According to ωB97M-V//r2SCAN+rVV10, 1,3-butadiene adsorbed on α-cristobalite SiO2(101) with 4.9 single silanols per nm² (coverage 0.61 per nm², intact) (remark: the same calculation in r2SCAN+rVV10 missed its lab check) has an E<sub>ads</sub> (negative for stable adsorption) of -0.47 eV.
At the HSE06-D3//r2SCAN+rVV10 level, SiH<sub>3</sub>Cl on Si(100)-(2×1) with each dimer atom capped by a single Cl (molecular adsorption, coverage 0.85 nm⁻²) (remark: not checked against measurements) shows an E<sub>ads</sub> (negative for stable adsorption) of -0.25 eV.
At the RPBE//rev-vdW-DF2 level, SiI<sub>3</sub>OH on the Si-terminated (110) surface of Mo<sub>3</sub>Si (remark: the same calculation in rev-vdW-DF2 missed its lab check) shows an adsorption energy (negative values indicate binding) of -0.75 eV and an E<sub>form</sub> using H<sub>2</sub>O, SiH<sub>4</sub>, HI and H<sub>2</sub> gases as references of -3.17 eV.
At the ωB97M-V//r2SCAN+rVV10 level, BF<sub>3</sub> adsorbed on the fluorinated α-Al<sub>2</sub>O<sub>3</sub>(0001) surface with a bridging F density of 15.3 nm⁻² (molecular adsorption, coverage 0.73 nm⁻²) (remark: not checked against measurements) shows an E<sub>ads</sub> (negative for stable adsorption) of -0.23 eV.
According to RPA@PBEsol//r2SCAN+rVV10, MoO2Cl2 adsorbed on bare monoclinic HfO2(-111) (coverage 0.76 per nm², intact) (remark: not checked against measurements) has an E<sub>ads</sub> (negative for stable adsorption) of -2.79 eV.
At the r2SCAN+rVV10//rev-vdW-DF2 level, Mo(110) with adsorbed cyclo-CH<sub>2</sub>CH<sub>2</sub>CH<sub>2</sub>CH<sub>2</sub>CHCH (remark: the same calculation in rev-vdW-DF2 missed its lab check) shows an adsorption energy (negative values indicate binding) of -2.01 eV and a reaction energy of formation from gaseous CH<sub>4</sub> and gaseous H<sub>2</sub> of 3.90 eV.
According to rev-vdW-DF2//r2SCAN+rVV10, H<sub>2</sub>O on the hydroxylated (-111) facet of monoclinic-phase ZrO<sub>2</sub> bearing 4.5 bridging OH nm⁻² (molecular adsorption, coverage 0.75 nm⁻²) (remark: not checked against measurements; a bond of the surface opens) has an E<sub>ads</sub> (negative for stable adsorption) of -1.09 eV.
According to r2SCAN+rVV10//rev-vdW-DF2, SiCl(CH<sub>3</sub>)<sub>3</sub>/Ru(0001) (remark: the same calculation in rev-vdW-DF2 missed its lab check) has an adsorption energy (negative values indicate binding) of -0.88 eV and an E<sub>form</sub> using CH<sub>4</sub>, SiH<sub>4</sub>, HCl and H<sub>2</sub> gases as references of -1.22 eV.